Calculated properties

Calculations on V4PdIn in Cmmm with PET-OMAD-S (machine-learned potential) yield a bulk modulus of 163 GPa. With PET-MAD-S 1.6 (machine-learned potential), we obtain for VMoWSi3C6 in P3m1, trigonal (superlattice with 1/1 periodicity) a shear modulus (Hill average) of 99.52 GPa, a Young's modulus (Hill average) of 259.1 GPa, an elastic constant C11 of 365.6 GPa, an elastic constant C12 of 124.3 GPa, an elastic constant C13 of 132.2 GPa and an elastic constant C33 of 460.6 GPa. With N12-SX, we obtain for a 2D sheet of boron monoselenide (180°-twisted bilayer, Se-on-B stacking) an electron affinity of 2.6 eV. Calculations on intermetallic Nb6CoRh in Pm-3, cubic (superlattice with 1/1 periodicity) with HSE06 yield a density of states within about 0.4 eV of the Fermi level of 0.586 states/eV per atom. With r2SCAN, we obtain for Zn2SiGeP2Sb2 in P1, triclinic (superlattice with 1/1 periodicity) a hole mass (harmonic mean over directions) of 0.175 m_e. Calculations on AuInGeS4 in I-4, tetragonal with MS0 (remark: doubtful: it includes the strain energy of another functional's geometry) yield a formation energy of -0.3 eV/atom. Calculations on zinc vanadium selenide (Zn2VSe4) in I-4, tetragonal with PBEsol+SOC yield a density of states within about 0.4 eV of the Fermi level of 0.318 states/eV per atom, a largest spin moment on one atom of 1.093 μB and a largest orbital moment on one atom, in size of 0.016 μB. With HISS, we obtain for CoSn2 in I4/mcm a calculated band gap of 0.0 eV.